Simulation summary

With PBE, we obtain for hexagonal Au1 Pb1 Pr1 [No. 194] (on the lattice of PrAuSn) a density of electronic states g(E) within roughly 0.2 eV on either side of the Fermi level of 1.973 states/eV per atom, a spin polarisation near the Fermi level of 78.76 % and a largest local magnetic moment (spin contribution) of 2.083 μB.
Calculations on rhombohedral Co1 Ni3 Si4 [No. 146] with r2SCAN yield a density of electronic states g(E) within roughly 0.2 eV on either side of the Fermi level of 0.264 states/eV per atom.
With r2SCAN, we obtain for tetragonal Al2 As4 Ga1 Sc1 [No. 139] (on the lattice of ScInAl2As4) a density of electronic states g(E) within roughly 0.2 eV on either side of the Fermi level of 0.384 states/eV per atom.
With PBEsol, we obtain for ZrRuSi [P-62m] (+6.75% shear strain between [1-100] and [11-20]) a density of electronic states g(E) within roughly 0.2 eV on either side of the Fermi level of 0.457 states/eV per atom, an elastic strain energy of 25.70 meV/atom and a σ_shear of 7.676 GPa.
Calculations on tetragonal Co1 Mo1 Zn2 [No. 123] (+4.5% shear strain between [001] and [110]) with RPBE yield a density of electronic states g(E) within roughly 0.2 eV on either side of the Fermi level of 1.011 states/eV per atom, an average Fermi velocity of 2.639 10⁵ m/s, a spin polarisation near the Fermi level of -50.99 % and a largest local magnetic moment (spin contribution) of 1.540 μB.
Calculations on GaAlNAs [P3m1] (-1.2% uniaxial strain along [11-20]) with RPBE yield a density of electronic states g(E) within roughly 0.2 eV on either side of the Fermi level of 0.099 states/eV per atom.
With r2SCAN, we obtain for AuCu2SbO4 [P2/m] a density of electronic states g(E) within roughly 0.2 eV on either side of the Fermi level of 0.472 states/eV per atom.
With PBE, we obtain for tetragonal lanthanum dicarbide a density of electronic states g(E) within roughly 0.2 eV on either side of the Fermi level of 0.336 states/eV per atom and an average Fermi velocity of 7.174 10⁵ m/s.
Calculations on hcp copper (+2.4% biaxial strain in the (11-20) plane, other dimensions held) with PBEsol yield a density of electronic states g(E) within roughly 0.2 eV on either side of the Fermi level of 0.333 states/eV per atom, an average Fermi velocity of 9.560 10⁵ m/s and an avg. in-plane stress (+ = tension) of 7.765 GPa.
Calculations on B2 ScRu [No. 221] (-1.2% uniaxial strain along [001]) with r2SCAN yield a density of electronic states g(E) within roughly 0.2 eV on either side of the Fermi level of 0.845 states/eV per atom and an average Fermi velocity of 5.530 10⁵ m/s.
Calculations on trigonal Br1 Sb1 Si1 [No. 156] with rev-vdW-DF2 yield a density of electronic states g(E) within roughly 0.2 eV on either side of the Fermi level of 0.351 states/eV per atom and an average Fermi velocity of 4.512 10⁵ m/s.
With PBEsol, we obtain for ReMoO6 [P4/mmm] (+2.4% biaxial strain in the (001) plane) a density of electronic states g(E) within roughly 0.2 eV on either side of the Fermi level of 0.167 states/eV per atom and an avg. in-plane stress (+ = tension) of 13.80 GPa.
Calculations on MgCu2-type Be2Ti (at 9 GPa) with r2SCAN yield a density of electronic states g(E) within roughly 0.2 eV on either side of the Fermi level of 0.329 states/eV per atom, a spin polarisation near the Fermi level of 40.55 %, a G_Hill of 132.4 GPa, a Hill Young's modulus EH of 310.5 GPa, a second-order elastic constant C11 of 315.1 GPa and a second-order elastic constant C12 of 79.74 GPa.
With PBE, we obtain for rhombohedral C1 Si1 Ta1 Ti1 [No. 160] (at 3 GPa) a density of electronic states g(E) within roughly 0.2 eV on either side of the Fermi level of 0.575 states/eV per atom and an average Fermi velocity of 4.434 10⁵ m/s.
With PBEsol, we obtain for Fe4PtNi5 [P2/m] (-4.5% biaxial strain in the (100) plane, other dimensions held) a density of electronic states g(E) within roughly 0.2 eV on either side of the Fermi level of 0.860 states/eV per atom, a spin polarisation near the Fermi level of -36.85 %, a largest local magnetic moment (spin contribution) of 2.502 μB, an elastic strain energy of 89.15 meV/atom and an avg. in-plane stress (+ = tension) of -31.13 GPa.
With r2SCAN+rVV10, we obtain for orthorhombic Au1 Sb1 Sn8 [No. 21] a density of electronic states g(E) within roughly 0.2 eV on either side of the Fermi level of 0.469 states/eV per atom.
Calculations on a sheet of Se4 Sn1 Zr1 (+2% uniaxial strain in its plane, at right angles to a shortest lattice vector, other dimensions held) with PBEsol yield a density of electronic states g(E) within roughly 0.2 eV on either side of the Fermi level of 0.196 states/eV per atom, an elastic strain energy of 2.621 meV/atom and a uniaxial stress (tension positive) of 1.045 N/m.
With r2SCAN, we obtain for cubic Ir2 Mg1 Si1 [No. 225] (remark: doubtful: the average over energy may be far from the value at the Fermi level itself, and can even change the other way) a density of electronic states g(E) within roughly 0.2 eV on either side of the Fermi level of 0.319 states/eV per atom and an average Fermi velocity of 3.594 10⁵ m/s.
Calculations on Hf2N [P42/mnm] (on the lattice of Ti2N) with PBEsol (remark: doubtful: the average over energy may be far from the value at the Fermi level itself, and can even change the other way) yield a density of electronic states g(E) within roughly 0.2 eV on either side of the Fermi level of 0.446 states/eV per atom.
Calculations on Nb2AlC MAX phase with AM05 yield a density of electronic states g(E) within roughly 0.2 eV on either side of the Fermi level of 0.391 states/eV per atom.
With r2SCAN, we obtain for VZrC2 [P4/mmm] (on the lattice of HfZrC2) a density of electronic states g(E) within roughly 0.2 eV on either side of the Fermi level of 0.498 states/eV per atom, an average Fermi velocity of 3.463 10⁵ m/s, a spin polarisation near the Fermi level of 63.78 % and a largest local magnetic moment (spin contribution) of 0.993 μB.
With PBE, we obtain for hexagonal Ag1 Ge1 Y1 [No. 189] (-3% uniaxial strain along [11-20]) (remark: doubtful: the k-mesh, or the interpolation on it, may be too coarse) a density of electronic states g(E) within roughly 0.2 eV on either side of the Fermi level of 0.141 states/eV per atom.
With r2SCAN, we obtain for tetragonal As2 Ba1 Cu1 Ru1 [No. 119] a density of electronic states g(E) within roughly 0.2 eV on either side of the Fermi level of 0.666 states/eV per atom.
Calculations on cubic thorium monosilicide [No. 221] with r2SCAN yield a density of electronic states g(E) within roughly 0.2 eV on either side of the Fermi level of 1.327 states/eV per atom, an average Fermi velocity of 3.781 10⁵ m/s and a relative energy vs. the Pnma polymorph of 349.0 meV/atom.
With PBEsol, we obtain for rhombohedral C4 Ti3 W1 [No. 166] a density of electronic states g(E) within roughly 0.2 eV on either side of the Fermi level of 0.271 states/eV per atom.
Calculations on orthorhombic Ir1 Si4 Ti1 [No. 38] with r2SCAN yield a density of electronic states g(E) within roughly 0.2 eV on either side of the Fermi level of 0.425 states/eV per atom.
Calculations on orthorhombic Bi2 Fe1 O6 Ru1 [No. 25] (-0.5% biaxial strain in the (100) plane) with rev-vdW-DF2 (remark: doubtful) yield a density of electronic states g(E) within roughly 0.2 eV on either side of the Fermi level of 0.373 states/eV per atom, a spin polarisation near the Fermi level of -59.76 %, a largest local magnetic moment (spin contribution) of 3.518 μB, an elastic strain energy of 0.358 meV/atom and an avg. in-plane stress (+ = tension) of -0.625 GPa.
Calculations on tetragonal tungsten phosphide [No. 109] with RPBE yield a density of electronic states g(E) within roughly 0.2 eV on either side of the Fermi level of 0.528 states/eV per atom and an average Fermi velocity of 4.769 10⁵ m/s.
With r2SCAN, we obtain for Ta3Ru3P2 [Pm] a density of electronic states g(E) within roughly 0.2 eV on either side of the Fermi level of 0.382 states/eV per atom.
Calculations on cubic Co1 Fe2 Ni1 [No. 225] (at 12 GPa) with rVV10 yield a density of electronic states g(E) within roughly 0.2 eV on either side of the Fermi level of 1.484 states/eV per atom, an average Fermi velocity of 1.909 10⁵ m/s, a spin polarisation near the Fermi level of -80.03 % and a largest local magnetic moment (spin contribution) of 2.569 μB.
With SCAN, we obtain for monoclinic Ge1 Ni1 Pt1 Si1 [No. 6] a density of electronic states g(E) within roughly 0.2 eV on either side of the Fermi level of 0.296 states/eV per atom.
With LDA, we obtain for rhombohedral Ga2 In3 Sb5 [No. 160] (-0.75% biaxial strain in the (0001) plane) (remark: doubtful) a density of electronic states g(E) within roughly 0.2 eV on either side of the Fermi level of 0.023 states/eV per atom.